First-principles data

RPBE run on θ-TaN (space group P-6m2), O on N's site next to a vacancy of N, in the lowest form on its migration path (remark: a rival form or path lies close; not checked against measurements) finished: Ω_rel = 0.5 Å³
HSE06 (partly with r2SCAN force constants) + T-matrix and Boltzmann transport run on zinc-blende GaP (space group F-43m), interstitial Zn, charge +2, no free-carrier scattering, 1e20 defects/cm³ (remark: the same calculation in r2SCAN missed its lab check on dopants that give free carriers; the defect's scattering is probably a little low) finished: LTC at 300 K with the defect modelled as massless and altering only the interatomic force constants = 63.1 W m⁻¹ K⁻¹
DFT (r2SCAN) run on 4H-SiC (space group P63mc), interstitial Fe, net spin 2 μB at charge +2 and 3 μB at charge +1, in a metastable form at charge +2 (remark: a lower electronic state was found; such values missed their lab check) finished: structural relaxation energy of the q = +2 state from the atomic positions of the q = +1 state = 0.36 eV, Huang–Rhys S of the final charge state +2 after a vertical transition at the geometry of charge state +1 = 6.7, effective phonon energy at charge +2, +2/+1 configuration coordinate = 47 meV, structural relaxation energy of the q = +1 state from the atomic positions of the q = +2 state = 0.37 eV, Huang–Rhys S of the final charge state +1 after a vertical transition at the geometry of charge state +2 = 6.9, effective phonon energy at charge +1, +2/+1 configuration coordinate = 45 meV
scalar-relativistic PBE0 run on neutral La atom interacting with a neutral W atom in vacuum, lowest electronic state found, classical scattering by the repulsive part of the potential, by centre-of-mass energy (remark: not checked against measurements) finished: diffusion cross section at 100 eV = 5.49 Å², diffusion cross section at 300 eV = 3.69 Å², diffusion cross section at 1000 eV = 2.17 Å², diffusion cross section at 3000 eV = 1.23 Å²
r2SCAN+rVV10 run on amorphous HfO₂ film surface with an areal OH density of 6.7/nm², reaction O-H* + HfCp(OMe)3 → O-Hf(C5H5)(OMe)2* + MeOH (HfCp(OMe)3 = (cyclopentadienyl)trimethoxohafnium), 1.19 nm² cell (remark: not checked against measurements; includes a surface proton's move; one patch of a glass that a learned potential made) finished: energy of the adsorbed products relative to the separated reactants = -2.01 eV, reaction energy from the separated reactants to the separated products = -1.42 eV, desorption energy of the gaseous by-product = 0.59 eV
r2SCAN+rVV10//rev-vdW-DF2 run on vanadium trialuminide (space group #139), (001) surface plane, outer planes as cut: Al2/AlV/Al2/AlV at depths of 0.0/2.1/4.1/6.2 Å, axes: 3.8 × 3.8 × 8.3 Å (remark: not checked against measurements) finished: E_vac − EF = 4.31 eV
HISS + transition-state theory with a kT/h prefactor run on silicon dangling bond back-bonded to three nitrogen atoms near the interface of Si₃N₄ on polar GaN faces, 1.0 Å into the amorphous Si3N4 from interface 2, the N face, (000-1), of GaN against Si3N4, total charge 0, reaction: Si-H + HF → Si-F + H2 (remark: one path at one site in one model; not checked against measurements) finished: base-10 logarithm of the zero-point-corrected forward rate in s⁻¹ at 125 °C = -13.2, base-10 logarithm of the zero-point-corrected forward rate in s⁻¹ at 400 °C = -2.3, zero-point-corrected log10 of the reverse reaction rate in s⁻¹ at 125 °C = -12.1, zero-point-corrected log10 of the reverse reaction rate in s⁻¹ at 400 °C = -1.7
PBEsol on rescaled r2SCAN geometries (VASP) run on scandium trialuminide (space group #221), Mg_Sc at the (111) APB, with a shift of 1/2[1-10] (remark: not checked against measurements; the reference site may not be converged) finished: E_seg at the site nearest the fault plane, negative for binding = -0.485 eV
DFT (r2SCAN) run on zincblende SiGe (space group #216), C incorporated on the Si sublattice paired with a H interstitial, an ordered alloy, in its lowest form at each charge (remark: not checked against measurements) finished: lowest eigenvalue of the elastic dipole tensor in charge state 0 (positive for lattice expansion) = -8.8 eV, middle principal value of the elastic dipole tensor Pij at q = 0 (positive = expands the crystal) = -8.8 eV, maximum eigenvalue of the elastic dipole tensor Pij for q = 0 (positive = expansive) = 5.9 eV
transition-state theory on rev-vdW-DF2//r2SCAN+rVV10 (no better than guessing on published processes) run on bare Mo(110) versus amorphous Si3N4 with 4.3 NH2 and 4.3 NH per nm², initial uptake of bis(acetylacetonato)dioxomolybdenum after the inhibitor aniline (100 Pa; a full layer wherever it stays), precursor at 10 Pa (remark: this method missed its lab check on sticking probabilities; first steps on ideal surfaces, not a film's selectivity; one patch of a glass that a learned potential made; the slab has a lower form; this approach missed its lab check on selectivity; uptake on Mo(110) is rough; uptake on Si3N4 may be too low) finished: log10 of the ratio of the uptake rate on Mo(110) to that on Si₃N₄ at 150 °C = -6.2, log10 of the ratio of the uptake rate on Mo(110) to that on Si₃N₄ at 250 °C = -5.5
DFT-LDA run on rutile-phase TiO₂ containing 1 La and 1 Ta in place of Ti atoms per 8 formula units, lowest arrangement found, stress-free, space group P1, the ideal rutile cell's axes a ≤ b (remark: not checked against measurements; the rutile cell is partly reconstructed; the cell is polar, so this may be a frozen ferroelectric's response; undoped rutile TiO2 comes out much too soft; includes local shifts around the defects) finished: P_ion (formal charges) = 18.2 μC/cm2
DFT (PBEsol) run on polar orthorhombic Hf₀.₇₅Zr₀.₂₅O₂ (S.G. 29, Pca21), 3.12% O site vacancies, uncompensated, stress-free, one quasi-random Hf24Zr8O62 cell, single domain, axis 1 the long one and 3 along the polarization as counted from fluorite (remark: not checked against measurements) finished: C11 = 377 GPa, C22 = 377 GPa, C33 = 349 GPa, C23 = 123 GPa, C13 = 115 GPa, C12 = 152 GPa
DFT (r2SCAN) run on Al solute at the Σ13(510)[001] symmetric tilt grain boundary of fcc Cu, substituting for Cu, 1.02 solute atoms per nm² finished: closest Al-Cu approach = 2.59 Å, QTAIM (Bader) atomic charge of the Al solute = 1.30 e, dilation normal to the GB plane relative to the clean GB = 0.01 Å
PBE0-D3(BJ) on a saddle from the learned potential OrbMol-v2 run on gas-phase insertion pathway from Al(CH₃)₂Cl + SiF₂ to Al(SiClF₂)(CH₃)₂ (remark: not checked against measurements; DFT didn't confirm this saddle) finished: TS electronic energy relative to the isolated reactants (singlet surface, step 2 of 2) = -79.2 kJ/mol
transition-state theory on rev-vdW-DF2//r2SCAN+rVV10 run on TiN (100), bare, reaction W(CO)6 → W(CO)5* + CO*, 1.16 nm² cell, gas at 10 Pa (remark: this method missed its lab check on sticking probabilities; the product can fall back, so it assumes a further step that takes 1 s) finished: log10 of the net rate per site in s⁻¹ at 150 °C, ignoring competing reactions = -1.6, log10 of the net rate per site in s⁻¹ at 250 °C, ignoring competing reactions = -4.2, log10 of the net rate per site in s⁻¹ at 350 °C, ignoring competing reactions = -5.9, log10 of the net rate per site in s⁻¹ at 450 °C, ignoring competing reactions = -7.1
ωB97M-V/SMD//B3LYP-D4 with no outer waters run on [Ga(HCO₃)(OH)(H₂O)₄]⁺(aq), octahedral, singlet, ligand bound by 1 O, protonated at O; ligand, in any protonation state: carbonate finished: IAO charge on Ga = 1.34 e, intrinsic atomic orbital charge on the carbonate ligand = -0.59 e, mean net charge per inner-sphere water molecule in the intrinsic atomic orbital basis = 0.20 e, hydroxide ligand IAO charge = -0.56 e, IAO partial charge of the most positively charged hydrogen atom = 0.448 e
r2SCAN+rVV10 run on slab model of the antipolar orthorhombic Pbca ZrO₂ (210) surface (free-standing, 5 cation layers), indexed on a 10.1 × 5.3 × 5.1 Å cell, bare (remark: not checked against measurements) finished: effective coordination number (ECoN) of cation layer 1 from the higher-vacuum-level surface = 4.5, effective coordination number (ECoN) of cation layer 2 from the higher-vacuum-level surface = 6.6, effective coordination number (ECoN) of cation layer 3 from the higher-vacuum-level surface = 6.9, effective coordination number (ECoN) of cation layer 4 from the higher-vacuum-level surface = 6.6, effective coordination number (ECoN) of cation layer 5 from the higher-vacuum-level surface = 5.3
optB88-vdW//r2SCAN+rVV10 run on a-WO₃ with 4.1 OH/nm² (W native oxide model), reaction Ru(tmm)(CO)3 → Ru(tmm)(CO)2* + CO (Ru(tmm)(CO)3 = tricarbonyl(trimethylenemethane)ruthenium) at a full inhibitor layer of trimethoxy(propyl)silane (bound by Si(nPr)(OMe)3 + H* → SiC5H13O2* + CH4O; 2.0 per nm²), less one molecule per cell,, 1.46 nm² cell (remark: not checked against measurements; a structure isn't fully relaxed; one patch of a glass that a learned potential made) finished: energy of the adsorbed products relative to the separated reactants = 0.66 eV
scalar-relativistic PBE0 run on an isolated pair of neutral Ge and Tc atoms, lowest electronic state found, relative to the separate atoms (remark: not checked against measurements) finished: pair potential V(r) at r = 0.3 Å = 8668.4 eV, pair potential V(r) at r = 0.35 Å = 5815.0 eV, pair potential V(r) at r = 0.4 Å = 4027.3 eV, pair potential V(r) at r = 0.45 Å = 2902.8 eV, pair potential V(r) at r = 0.5 Å = 2122.4 eV, pair potential V(r) at r = 0.6 Å = 1111.8 eV
harmonic transition-state theory on rev-vdW-DF2 run on reaction Rh(EtCp)(chd)* → Rh(chd)* + (EtCp)* on Rh(211), chd: 1,3-cyclohexadiene (remark: this method missed its lab check on barriers; DFT didn't follow the whole path; the saddle is mainly another motion than the bond's breaking) finished: base-10 logarithm of the forward reaction rate constant in s⁻¹ at 200 °C = 11.6, base-10 logarithm of the forward reaction rate constant in s⁻¹ at 300 °C = 11.9, base-10 logarithm of the forward reaction rate constant in s⁻¹ at 400 °C = 12.1, base-10 logarithm of the per-site reverse rate constant in s⁻¹ at 300 °C and unit coverages = -2.0, log10 of the fraction of gas-phase collisions with the surface that lead to reaction at 300 °C = 0.0
RPBE//r2SCAN+rVV10 run on W (110), bare, reaction RuCpEt(CO)2 → C9H9O2Ru* + H* (by C-H scission; RuCpEt(CO)2 = dicarbonyl(cyclopentadienyl)(ethyl)ruthenium), 1.13 nm² cell (remark: not checked against measurements) finished: energy of the adsorbed products relative to the separated reactants, with surface annealing = -1.95 eV
a mean-field microkinetic model on r2SCAN+rVV10//rev-vdW-DF2 (worse than guessing on published processes) run on thermal ALD of Al₃Ti on Al-terminated Al₃Ti(110) using TiI₄, AlI₃ and H₂ in sequence, doses: 10 Pa for 2 s then 100 Pa for 10 s then 100 Pa for 10 s, with 5 s purges (remark: this model missed its lab check; no growth of Al3Ti; that may be false, as this functional puts deposition too far uphill; the amount may depend on the film's assumed reach; the outcome rests on a by-product's vapour pressure, which is very unsure) finished: net Al loading per cycle at T = 200 °C = -0.023 atoms/nm², net Ti loading per cycle at T = 200 °C = -0.0079 atoms/nm²
r2SCAN+rVV10 run on hydrogenated amorphous carbon (a-C:H) with 36% H (modelled as C96H54), one CO molecule, at one cell's lowest site, centred 2.67 Å from the nearest atom of the undisturbed glass, closest contact O to H 2.52 Å, at rest (remark: the glass is a bond-switching model; for the intact gas, which may also react with the glass) finished: highest harmonic frequency of the guest (host atoms fixed) = 2140 1/cm, 2nd largest harmonic wavenumber of the guest species with the host immobilized = 170 1/cm, ω_harm of the guest (3rd highest mode, fixed host) = 110 1/cm, rigid-host harmonic frequency ω of guest mode 4 (in descending order of frequency) = 90 1/cm, rigid-host harmonic frequency ω of guest mode 5 (in descending order of frequency) = 80 1/cm, rigid-host harmonic frequency ω of guest mode 6 (in descending order of frequency) = 60 1/cm
transition-state theory on ωB97M-V//r2SCAN+rVV10 run on amorphous TiO₂ film surface with an areal OH density of 4.1/nm², TiCl4 adsorbed on a full inhibitor layer of butanethiol (bound by BuSH + OH* → C4H9S* + H2O; 2.7 per nm²), 1.46 nm² cell (remark: not checked against measurements; one patch of a glass that a learned potential made; with estimated vibrations) finished: Ea(molecular desorption, 250 °C) in the Arrhenius rate law = 1.71 eV, log10[k_des,mol (s⁻¹)] at 150 °C = -3.3, log10[k_des,mol (s⁻¹)] at 250 °C = 0.6, log10[k_des,mol (s⁻¹)] at 350 °C = 3.3